{"formula": "hexagonal YCo₃B₂", "sg": "P6/mmm, hexagonal", "case": "at 10 GPa", "lab value": "YCo3B2 (P6/mmm) at ambient pressure: band gap = 0 eV (a metal, no gap)", "xc": "HSEsol", "computed band gap [eV]": 0.00}
{"formula": "trigonal ordered ZnS₀.₅Te₀.₅", "sg": "P3m1, trigonal", "case": "+2.4% biaxial strain in the (11-20) plane", "xc": "HSE06", "computed direct band gap [eV]": 0.881, "E_strain [meV/atom]": 9.409, "average in-plane normal stress (+ tensile, − compressive) [GPa]": 2.535}
{"formula": "rhombohedral ordered LiMg₀.₅Cd₀.₅N", "sg": "R3m, rhombohedral", "xc": "optB88-vdW", "m_e* [m₀]": 0.10}
{"formula": "tetragonal V₂In", "sg": "I4/mmm, tetragonal", "xc": "PBEsol", "directionally averaged resistivity–mean free path product [10⁻¹⁶ Ω m²]": 12.07, "ρλ perpendicular to the c-axis [10⁻¹⁶ Ω m²]": 8.781, "ρλ figure of merit for c-axis transport [10⁻¹⁶ Ω m²]": 47.94, "Poisson's ratio ν_H in the Hill approximation": 0.243, "polycrystalline longitudinal sound velocity [km s⁻¹]": 5.898, "v_t (polycrystal) [km s⁻¹]": 3.435}
{"formula": "cubic RuIrGa₂", "sg": "Fm3̄m, cubic", "xc": "vdW-DF-C09", "average DOS within approximately ±0.2 eV of the Fermi level [states/eV per atom]": 0.342}
{"formula": "hexagonal AuZn₃", "sg": "P6₃/mmc, hexagonal", "case": "on the lattice of PdZn3", "xc": "r²SCAN", "electron-phonon resistivity at 300 K [μΩ·cm]": 4.7}
{"formula": "NiCuTe", "sg": "F-43m", "xc": "PBEsol+DMFT", "maximum PM-phase persistent d-shell moment [Bohr magnetons]": 0.070, "max. instantaneous d moment [Bohr magnetons]": 0.928, "quasi-particle mass in units of the bare band mass": 1.206}
{"formula": "TaRhIr2", "sg": "P4/mmm", "xc": "WC", "remark": "doubtful: it includes the strain energy of another functional's geometry", "ΔH_f [eV per atom]": -0.66}
{"formula": "Mg2Y6Ga3Si", "sg": "I4mm", "case": "-0.8% biaxial strain in the (001) plane", "xc": "r²SCAN", "lowest zone-center optical phonon frequency (negative if imaginary) [cm-1]": 76.40}
{"formula": "rhombohedral CaNi₄O₈", "sg": "R3̄m, rhombohedral", "case": "+0.5% biaxial strain in the (0001) plane", "xc": "r²SCAN", "highest spin moment of any atom [Bohr magnetons]": 1.688, "E_strain [meV/atom]": 0.602, "average in-plane normal stress (+ tensile, − compressive) [GPa]": 1.662}
{"formula": "orthorhombic ordered Ga₀.₅Al₀.₅Te", "sg": "Pnma, orthorhombic", "xc": "DD-r²SCANH", "computed band gap [eV]": 1.65}
{"formula": "cubic Cr₆AlGe", "sg": "Pm3̄, cubic", "case": "on the lattice of Mo6AlGe", "xc": "r²SCAN", "lowest zone-center optical phonon frequency (negative if imaginary) [cm-1]": 105.5}
{"formula": "rhombohedral In₅NAs₃Sb", "sg": "R3m, rhombohedral", "case": "at 2 GPa", "xc": "r²SCAN+SOC", "average DOS within approximately ±0.2 eV of the Fermi level [states/eV per atom]": 0.072}
{"formula": "orthorhombic W₂Ru₃PtNi₂", "sg": "Fmmm, orthorhombic", "xc": "PET-OMat-S (machine-learned potential)", "ΔH_f [eV per atom]": -0.06}
{"formula": "cubic La₂AgCu", "sg": "Fm3̄m, cubic", "xc": "HSE06", "average DOS within approximately ±0.2 eV of the Fermi level [states/eV per atom]": 0.709, "average Fermi velocity [10⁵ m/s]": 3.729, "VRH shear modulus G [GPa]": 19.55, "Hill Young's modulus E_H [GPa]": 51.99, "elastic stiffness c11 [GPa]": 73.38, "elastic stiffness c12 [GPa]": 39.55}
{"formula": "trigonal InNiVBr₆", "sg": "P312, trigonal", "xc": "r²SCAN", "remark": "not the ground state", "average DOS within approximately ±0.2 eV of the Fermi level [states/eV per atom]": 0.329, "spin polarisation in the vicinity of the Fermi level [%]": 75.36, "highest spin moment of any atom [Bohr magnetons]": 2.431}